DFT results

- Ga2(BO3)F3 in R32: DFT (r2SCAN) ε∞ (r2SCAN) 2.84
- trigonal CdMg5S6 in P31m: DFT (r2SCAN) ε∞ (r2SCAN) 3.99
- pyrargyrite (Ag3S3Sb): DFT (r2SCAN) ε∞ (r2SCAN) 7.92
- hexagonal CsS2Y in P63/mmc: DFT (r2SCAN) ε∞ (r2SCAN) 4.62